DFT results

With r²SCAN, we obtain for tetragonal AuAgK4Br10 (#99) (remark: doubtful) an average electron effective mass of 0.23 m₀.
With r²SCAN, we obtain for a neutral Ni-on-Pd antisite in Co2PdNi (P-6m2) (36-atom cell, from the pure elements) an E_f of -0.37 eV.
Calculations on monoclinic Ac2Li6AsP3 (#8) with r²SCAN+D3(BJ)-ATM (remark: doubtful) yield an average electron effective mass of 0.34 m₀.
With HSE06, we obtain for an Ir dopant on a Ge site (Ir_Ge) in β-Ge3N4 (1 in 18) a calculated maximum gap around the Fermi energy of 1.665 eV, a calculated energy gap between occupied and unoccupied states of 1.665 eV, a total magnetic moment per cell of 1 Bohr magnetons and a maximum spin magnetic moment on a single atom of 0.392 Bohr magnetons.
Calculations on a neutral missing Se atom (v_Se) (site 2 of 2) in monoclinic ZnCd2S2Se (#8) (24-atom cell) with B1WC yield a calculated maximum gap around the Fermi energy of 2.183 eV and a calculated energy gap between occupied and unoccupied states of 2.183 eV.
Calculations on the (100) surface of Ti2TaNi2Al5 (P4/mbm) (4.3 Å film) with r²SCAN yield a surface formation energy of 1.92 J/m².
Calculations on a Si dopant on a Ge site (Si_Ge) in tetragonal TaZr5Ge4 (#83) (1 in 12) with optB88-vdW (remark: doubtful: it includes the strain energy of another functional's geometry) yield a substitution energy E_sub of -0.25 eV.
With EAM (force field), we obtain for tetragonal AgNiCo2 (#99) a V/N of 12.8 A^3/atom.
Calculations on a Bi dopant on a Se site (Bi_Se) (site 4 of 7) in monoclinic Mo2Ta2SSe7 (#6) (1 in 14) with PET-MAD-S 1.6 (machine-learned potential) (remark: doubtful: it includes the strain energy of another functional's geometry) yield a substitution energy E_sub of 2.12 eV.
Calculations on neutral interstitial In (In_i) in rhombohedral Al3In4PAs6 (#160) (42-atom cell, from the pure elements) with MACE-MPA-0 (machine-learned potential) yield an E_f of 2.56 eV.
With PBEsol, we obtain for Fe substituting for Ru in TiTa3RuCo7 (R3m) (1 in 4) (remark: doubtful) a total magnetic moment per cell of 8.5 Bohr magnetons.
With r²SCAN, we obtain for a neutral Cd-on-Pb antisite (site 1 of 3) in Pb3CdSSe3 (P1) (32-atom cell) an average nearest-neighbor outward relaxation at the defect site of -0.177 Å and a maximum host-atom displacement of 0.432 Å.
With HISS, we obtain for a monoclinic Pd5Ge(110) slab (#12) (8.9 Å film) (remark: doubtful: it includes the strain energy of another functional's geometry) a surface formation energy of 1.32 J/m².
With PBEsol, we obtain for tetragonal Mo2MgSi2 (#127) a V/N of 14.4 A^3/atom.
With SCAN, we obtain for a trigonal Ba2NH(11-20) slab (#164) (9.6 Å film) a CBM depth below vacuum of 1.01 eV.
With r²SCAN, we obtain for a Ga dopant on an Al site (Ga_Al) in tetragonal AlY2Mg (#123) (1 in 8) a substitution energy E_sub of -0.32 eV.
With r²SCAN, we obtain for tetragonal In3Mg5Sr2 (#115) (remark: doubtful) a density of states within about 0.4 eV of the Fermi energy of 0.479 states/eV per atom.
Calculations on the (101) surface of Ti2NbRu3 (P4/mmm) (8.7 Å film) with BEEF-vdW (remark: doubtful: it includes the strain energy of another functional's geometry) yield a surface formation energy of 2.76 J/m².
Calculations on a neutral S vacancy (next to 1 As and 2 In) in a sheet of InAsS3 (20-atom cell) with mBEEF (remark: doubtful) yield a CBM depth below vacuum of 4.77 eV.
With r²SCAN+SOC, we obtain for a neutral N interstitial in CaPt3B (P-6m2) (30-atom cell) a density of states within about 0.4 eV of the Fermi energy of 0.297 states/eV per atom.
Calculations on Zn4Sn3GeN8 (P1) with GAM (remark: doubtful: it includes the strain energy of another functional's geometry) yield an energy of mixing ΔE_mix (reference states: ZnGeN2 and ZnSnN2, both in space group Pna21) of 10.27 meV atom⁻¹.
Calculations on a monoclinic PbAgAsS3(001) slab (#14) (7.3 Å film) with HSE06 yield a CBM depth below vacuum of 3.39 eV.
Calculations on BaSrSn2F12 (R-3m) with PET-MAD-S 1.6 (machine-learned potential) (remark: doubtful: the cell and its end members may not have kept one structure) yield an energy of mixing ΔE_mix (reference states: BaSnF6 and SrSnF6, both in space group R-3m) of 0.125 meV atom⁻¹.
Calculations on a C40 VSi2(11-20) slab (#181) (7.6 Å film) with PBEsol yield a workfunction of 4.43 eV. In the lab, VSi2 (P6222) shows a work function of 3.2 eV (298 K).